DFT results

Mo_Si in TiSi$_{2}$(111) (C54 phase, Si termination, depth 0.6 Å) (axes a < b < c) was studied in r2SCAN+rVV10 on rescaled rev-vdW-DF2 geometries (remark: the same calculation in rev-vdW-DF2 missed its lab check on pure metals; the clean surface is partly reconstructed), where its energy to replace one silicon atom with molybdenum using the elemental solids as reservoirs equals 2.26 eV and its energy change on moving the impurity to this site from an equivalent site 4.4 Å below the surface equals 0.59 eV. Within BEEF-vdW on rescaled rev-vdW-DF2 geometries, Ti in place of one Si atom 4.4 Å below the Si-terminated tetragonal MoSi2(112) surface (remark: the same calculation in rev-vdW-DF2 missed its lab check on pure metals) is found to have an energy to replace one silicon atom with titanium using the elemental solids as reservoirs of 0.63 eV. a single Sn dopant replacing a host atom 4.6 Å under the Mo(100) surface was studied in r2SCAN+rVV10 on rescaled rev-vdW-DF2 geometries (remark: the same calculation in rev-vdW-DF2 missed its lab check on pure metals), where its substitutional defect formation energy with chemical potentials from solid α-Sn and solid Mo equals 0.96 eV. Within RPBE on rescaled rev-vdW-DF2 geometries, a single Ga dopant replacing a host atom 4.2 Å under the Ru(0001) surface (remark: the same calculation in rev-vdW-DF2 missed its lab check on pure metals) is found to have a substitution energy of Ga for Ru (Ga referenced to gas-phase GaH$_{3}$ minus 3/2 H$_{2}$, Ru to solid Ru) of -1.18 eV. Within rev-vdW-DF2, the Co/Si-terminated CoSi(100) slab with In substituted for one of its top-layer Si atoms (remark: this method missed its lab check on pure metals; the clean slab may be magnetic) is found to have a substitution energy of In for Si (In referenced to gas-phase InH$_{3}$ minus 3/2 H$_{2}$, Si to solid Si) of -1.41 eV. Within RPBE on rescaled rev-vdW-DF2 geometries, F in place of one Rh atom 1.8 Å below the Rh(100) surface (remark: the same calculation in rev-vdW-DF2 missed its lab check on pure metals; metastable, as the impurity lies over 1 eV lower away from the site) is found to have a substitutional formation energy E$_{f}$ (μ_F from gaseous HF minus 1/2 H$_{2}$, μ_Rh from bulk solid Rh) of 3.97 eV and an energy change on moving the impurity to this site from an equivalent site 3.7 Å below the surface of 0.12 eV. P in place of one Si atom 1.5 Å below the Si-terminated CoSi2(111) surface was studied in rev-vdW-DF2 (remark: this method missed its lab check on pure metals; the thin clean slab is slightly more stable with its upper planes slid), where its substitution energy of P for Si (P referenced to gas-phase PH$_{3}$ minus 3/2 H$_{2}$, Si to solid Si) equals -0.27 eV and its energy change on moving the impurity to this site from an equivalent site 6.1 Å below the surface equals -0.04 eV. Ge substituting for one Ni atom at a depth of 4.0 Å in Ni/Si-terminated NiSi(111) (axes b < a < c) was studied in r2SCAN+rVV10 on rescaled rev-vdW-DF2 geometries (remark: the same calculation in rev-vdW-DF2 missed its lab check on pure metals), where its E$_{sub}$ (Ge from Ge(s), Ni to FM Ni(s)) equals 3.13 eV. one phosphorus atom incorporated on the molybdenum sublattice of Mo$_{3}$Si at 1.5 Å below the silicon-terminated (110) face (P relaxes off the site) was studied in r2SCAN+rVV10 on rescaled rev-vdW-DF2 geometries (remark: the same calculation in rev-vdW-DF2 missed its lab check on pure metals), where its substitution energy of P for Mo (P referenced to gas-phase PH$_{3}$ minus 3/2 H$_{2}$, Mo to solid Mo) equals 0.16 eV and its energy change on moving the impurity to this site from an equivalent site 4.1 Å below the surface equals -0.84 eV. substitutional H on one Si site 0.5 Å below the Si-terminated (112) surface of tetragonal WSi$_{2}$ (H sits at the side of the vacancy, whose formation is included) was studied in rev-vdW-DF2 (remark: this method missed its lab check on pure metals; a whole plane shifted sideways, so it may depend on the slab's size), where its substitution energy (H taken from gaseous ½ H2, Si returned to solid Si) equals 0.72 eV and its energy change on moving the impurity to this site from an equivalent site 4.4 Å below the surface equals -1.49 eV. Within BEEF-vdW on rescaled rev-vdW-DF2 geometries, Sb_Si in ZrSi$_{2}$(021) (Si termination, depth 0.4 Å) (axes c < a < b) (remark: the same calculation in rev-vdW-DF2 missed its lab check on pure metals) is found to have a substitution energy of Sb for Si (Sb referenced to gas-phase SbH$_{3}$ minus 3/2 H$_{2}$, Si to solid Si) of -2.27 eV and an energy change on moving the impurity to this site from an equivalent site 5.3 Å below the surface of -1.54 eV. Within rev-vdW-DF2, H_Si in NiSi$_{2}$(111) (Si-terminated, top-plane site) (H sits at the side of the vacancy, whose formation is included) (remark: this method missed its lab check on pure metals; metastable, as the impurity lies lower away from the site) is found to have a substitution energy (H taken from gaseous ½ H2, Si returned to solid Si) of 0.92 eV and an energy change on moving the impurity to this site from an equivalent site 4.6 Å below the surface of -0.13 eV. Ru in place of one Ta atom 4.2 Å below the Si-terminated TaSi2(10-12) surface was studied in r2SCAN+rVV10 on rescaled rev-vdW-DF2 geometries (remark: the same calculation in rev-vdW-DF2 missed its lab check on pure metals), where its energy to replace one tantalum atom with ruthenium using the elemental solids as reservoirs equals 0.75 eV. a single Si dopant replacing a host atom 3.6 Å under the Cu(100) surface was studied in r2SCAN+rVV10 on rescaled rev-vdW-DF2 geometries (remark: the same calculation in rev-vdW-DF2 missed its lab check on pure metals), where its energy to replace one copper atom with silicon using the elemental solids as reservoirs equals -0.32 eV and its energy change on moving the impurity to this site from an equivalent site 5.4 Å below the surface equals 0.02 eV. Mo in place of one Ir atom 0.7 Å below the stepped Ir(211) surface was studied in r2SCAN+rVV10 on rescaled rev-vdW-DF2 geometries (remark: the same calculation in rev-vdW-DF2 missed its lab check on pure metals), where its energy to replace one iridium atom with molybdenum using the elemental solids as reservoirs equals -1.01 eV and its energy change on moving the impurity to this site from an equivalent site 4.6 Å below the surface equals 0.13 eV. Within rev-vdW-DF2, one carbon atom incorporated on the ruthenium sublattice of RuAl at 1.3 Å below the aluminum-terminated (100) face (C relaxes off the site) (remark: this method missed its lab check on pure metals) is found to have a substitution energy of C for Ru (C referenced to gas-phase CH$_{4}$ minus 2 H$_{2}$, Ru to solid Ru) of 3.85 eV and an energy change on moving the impurity to this site from an equivalent site 4.3 Å below the surface of -0.01 eV.